Calculations on the gas-phase reaction AsEt3 + H2O → AsEt2(OH) + C2H6 with transition-state theory on ωB97M(2)//PBE0-D3(BJ) (remark: not checked against measurements; the barrier from the reactants' complex may be much higher) yield a log10(k′/s⁻¹), with k′ the pseudo-first-order rate constant at 100 Pa co-reactant and 200 °C of -26.9, a log10(k′/s⁻¹), with k′ the pseudo-first-order rate constant at 100 Pa co-reactant and 300 °C of -21.7 and a log10(k′/s⁻¹), with k′ the pseudo-first-order rate constant at 100 Pa co-reactant and 400 °C of -18.0.
Calculations on the etch step *NH2 + *NH → *N + NH3(g) (NH3 forming from NH2 and a neighbouring NH; once the site has reacted with 3 HCl) on pristine β-Si3N4(0001) (lateral cell area of 1.50 nm²) with RPBE//r2SCAN+rVV10 (remark: not checked against measurements; the initial surface may have a lower form; the surface is metastable, as it has a lower form) yield a reaction energy to the separated products of 0.82 eV and a surface reaction energy before product desorption of -0.25 eV.
Calculations on interstitial H in amorphous Ga2O3 (180-atom sample no. 1) with DD-PBE0 (remark: a learned potential made the glass; the activation energy is too high, to judge by measurements) yield a migration energy for long-range transport measured from the global-minimum site, charge state +1 of 1.54 eV.
With r2SCAN meta-GGA, we obtain for an O atom (bonded to 1 In and 2 Ga; 3.38 Å from the defect) at interstitial H (charge -1; as a hydroxyl; nearest metals Zn at 2.6 Å, In at 2.6 Å, In at 2.7 Å, Ga at 2.8 Å and Ga at 3.1 Å) in amorphous In-Ga-Zn oxide (In:Ga:Zn = 4:2:3) (remark: not checked against measurements; a learned potential made the glass; it may ionize in a larger cell; metals trap two of the electrons, and in HSE06 such forms are almost never as stable as charge +1; without the cell's charged background, about 0.2 eV higher per unit of positive charge; with the core hole its sign may differ) an initial-state contribution to the O 1s binding energy shift from the average over O atoms in the defect-free film of 0.18 eV and an initial-state chemical shift of the O 1s XPS binding energy from the same atom's defect-free value of -0.01 eV.
With transition-state theory on rev-vdW-DF2//r2SCAN+rVV10, we obtain for the reaction [CH3O3S]* + HfCl4 → Cl* + [CH3O3S]HfCl3* at a full inhibitor layer of methanesulfonic acid (bound by MeSO3H → CH3SO3* + ½ H2; 5.7 per nm²), less one molecule per cell, on clean Ru(0001) surface (at a gas pressure of 10 Pa, in a 1.57 nm² simulation cell) (remark: not checked against measurements; from a constrained structure, not a true saddle; the top may be a constrained point on the way into the layer; with estimated vibrations) an Arrhenius parameter Ea for the rate constant from the adsorbed state at 250 °C of 1.06 eV, a base-10 logarithm of the unimolecular rate constant from the adsorbed state in s⁻¹ at 250 °C of 2.4, a log10 of the reverse rate constant in s⁻¹ at 250 °C of -2.8 and a log10 of the gross forward rate per site in s⁻¹ at 250 °C, not corrected for the reverse reaction of 1.5.
Calculations on the reaction SiH4* + I* → SiH3* + HI* on Si-terminated TiSi(210) (axes b < c < a) with optB88-vdW//rev-vdW-DF2 (remark: not checked against measurements) yield a reaction energy at infinite separation of the adsorbed species of 1.13 eV.
With r2SCAN meta-GGA, we obtain for an O atom (bonded to 1 In and 2 Ga; 3.57 Å from the defect) at interstitial H (charge +1; as a hydroxyl; nearest metals Zn at 2.4 Å, In at 2.5 Å, In at 2.8 Å, Ga at 2.9 Å and Zn at 2.9 Å) in In-Ga-Zn oxide (amorphous, 1:3:2 metal atomic ratio) (remark: such values missed their lab check; a learned potential made the glass; the sign means little, as η is near 1) a ¹⁷O NMR quadrupolar coupling parameter C_Q of -3.96 MHz and an electric field gradient asymmetry parameter of 0.91.
With r2SCAN+rVV10, we obtain for the reaction Al(NMe2)* + F* + Ga(NMe2)3(g) → Al(NMe2)2* + GaF(NMe2)2(g) at a top Al atom (originally bonded to 4 F and 2 O) on amorphous form of AlOF (rebuilt surface structure, A_cell = 1.39 nm²) (remark: not checked against measurements; one site of one small amorphous model) a reaction energy for uptake of the ligand of 0.20 eV.
Calculations on gaseous Rh(Me-amd)2 (name: bis(N,N'-dimethylacetamidinato)rhodium) with PBE0-D3(BJ)//ωB97X-D3(BJ) (remark: not checked against measurements) yield a vertical IE of 6.24 eV, an EA_vert of 0.25 eV, an adiabatic electron affinity Eea of 0.44 eV and a vertical electron detachment energy of the anion of 0.66 eV.
With ωB97M-V//ωB97X-D3(BJ), we obtain for the reactant complex of the gas-phase reaction CoCp(CO) + Si(CH3)(OSiH3)3 → Co(Si(OSiH3)3)(CH3)Cp(CO) (triplet; second reactant: a molecular model of a methyl; surface modeled: a low-k organosilicate) (remark: not checked against measurements) a H_rel (298 K, separated reactants as zero) of -38.0 kJ mol⁻¹.
With PW6B95-D3(BJ)//ωB97X-D3(BJ), we obtain for the gas-phase reaction Mo(cyclo[CH2CHCHCHCHCHCH])(CO)2 + B(OH)(OSiH3)2 → MoH(cyclo[CH2CHCHCHCHCHCH])(OB(OSiH3)2)(CO)2 (second reactant: a molecular model of boron's hydroxyl; surface modeled: silica) (remark: not checked against measurements) a heat of reaction ΔH at 298 K of -74.2 kJ mol⁻¹.
Calculations on Si–N bond cleavage by HF together with H3O⁺ in the silicon nitride cluster model SiF3-N(SiH3)2 in aqueous solution (3 extra explicit H2O, [preassociated etchant] = 1 M, associative mechanism) with ωB97M-V/SMD//B3LYP-D4 (remark: this method missed its lab check; the change with temperature is unreliable; ωB97M-V's Si-N barriers are far below those from measured etch rates) yield a free energy of activation ΔG_act (80 °C, max. rise from reactants or any prior minimum) of 55.5 kJ mol⁻¹ and a log10 of the per-bond transition state theory rate in s⁻¹ at 80 °C with 1 M preformed etchant complex of 4.7.
With r2SCAN meta-GGA, we obtain for wurtzite-type AlN with strontium substituted on 4.17% and titanium on 4.17% of the cation sites (fully relaxed, single Al44Sr2Ti2N48 SQS, single domain) (remark: the same calculation in r2SCAN+rVV10 missed its lab check) a piezoelectric strain constant d33 of 6.3 pm/V, a piezoelectric strain constant d31 of -2.4 pm/V, a piezoelectric strain constant d15 of -3.0 pm/V and a d33,f piezo coefficient of a clamped thin film (c-axis direction) of 4.75 pm/V.
With r2SCAN meta-GGA, we obtain for an O atom (bonded to 3 Ga; 3.01 Å from the defect) at an O vacancy holding two H (charge +2; as one H on metal and a hydroxyl; the missing O was bonded to 2 Ga and 2 Zn; nearest metals Ga at 1.8 Å, Zn at 2.2 Å, Ga at 2.3 Å, Zn at 2.5 Å and Ga at 3.2 Å) in amorphous Ga-Zn oxide (Ga:Zn = 5:1) (remark: not checked against measurements; a learned potential made the glass; without the cell's charged background, about 0.2 eV higher per unit of positive charge; with the core hole its sign may differ) an initial-state contribution to the O 1s binding energy shift from the average over O atoms in the defect-free film of 0.84 eV and an initial-state chemical shift of the O 1s XPS binding energy from the same atom's defect-free value of 0.36 eV.
Calculations on the aqueous oxidation of the Si-C bond of Si(OH)3-CH2SiH3 (a cluster model of SiC or SiCO) by peracetic acid (3 further explicit waters, etchant at 1 mol/L, multistep oxidation) with PBE0-D3(BJ)/SMD//B3LYP-D4 (remark: this method missed its lab check) yield a free energy of activation ΔG_act (25 °C, max. rise from reactants or any prior minimum) of 134.0 kJ mol⁻¹ and a common logarithm of the transition-state theory (TST) rate per bond per second in 1 molar etchant at 25 °C of -10.7.
Calculations on a Ga dangling bond back-bonded to three N atoms near the interface of SiO2 on the polar faces of Al0.25Ga0.75N (0.5 Å into the Al0.25Ga0.75N from interface 1, the metal face, (0001), of Al0.25Ga0.75N against SiO2, Fermi level at the VBM of Al0.25Ga0.75N, against H2 molecules) with r2SCAN meta-GGA (remark: one site in one model; not checked against measurements) yield a ΔEf (q = +1) from the H-terminated site of -1.43 eV, a ΔEf (q = 0) from the H-terminated site of 1.02 eV and a ΔEf (q = -1) from the H-terminated site of 4.07 eV.